Simulation summary

crystal  symmetry  method  computed offset of the absorption onset above the band gap [eV]  photon energy at which the direct absorption coefficient reaches 10 μm⁻¹ [eV]  absorption coefficient at 589 nm from direct transitions [per μm]  maximum theoretical PV efficiency for a 0.5-micrometer-thick absorber (direct absorption only) [%]
monoclinic Ba2 Ca1 F14 Fe1 V2  C2/c  r2SCAN+U shifted to the HSE06 gap  0.00  6.78  0.00  2.3
monoclinic I4 O1 Te9 Ti4  C2/c  r2SCAN+rVV10 shifted to the HSE06 gap  0.16  1.76  19  28.2